Sc2ICl2 [C2/m]; DFT-HSE06; calculated least direct gap: 1.07 eV
Ag2S4O13 [P1]; DFT-HSE06; calculated least direct gap: 5.07 eV
CrCs2SiN4 [F-43m]; DFT-HSE06; calculated least direct gap: 1.74 eV
ordered Ba0.5Sr0.5S2 [P4/nbm]; DFT-HSE06; calculated least direct gap: 2.39 eV
P4S3Br2 [Pmn21]; r2SCAN+D4; calculated least direct gap: 2.78 eV
Ti5O16S2 [I222]; DFT-HSE06; calculated least direct gap: 5.00 eV; density: 2.34 g/cm³; energy above competing phases: 52 meV/atom
Mg4NaN3 [R-3m]; r2SCANh; calculated least direct gap: 2.09 eV; density: 2.61 g/cm³; energy above competing phases: 127 meV/atom
Sc2GdCeO6 [P21/m]; r2SCAN+U; calculated least direct gap: 1.87 eV